DFT results

According to r2SCAN on r2SCAN+rVV10 geometries, a surface Zn atom (bonded to 3 O, and to Cl of the adsorbate; 1.2 Å below the adsorbate-free surface's top heavy atom) beside intact adsorbed SiCl4 on InGaZnO₄ (amorphous, bare surface) (adsorption density 0.86 nm⁻²) (remark: one small patch, and a learned potential made the glass; at best metastable, as a reacted form is lower) has a Bader charge of Zn (ground state) of 1.28 e and a Bader charge of Zn (with the core hole, counting its charge) of 1.85 e.

At the rev-vdW-DF2//r2SCAN+rVV10 level, atomic N adsorbed on α-quartz SiO2(0001) with 9.7 geminal silanols per nm² (0.70/nm² coverage) (remark: the same calculation in r2SCAN+rVV10 missed its lab check; at best metastable, as a reacted form is lower in r2SCAN+rVV10) shows an adsorption energy (negative if bound) of -0.10 eV and an adsorption energy (against half a free N2 molecule) of 5.06 eV.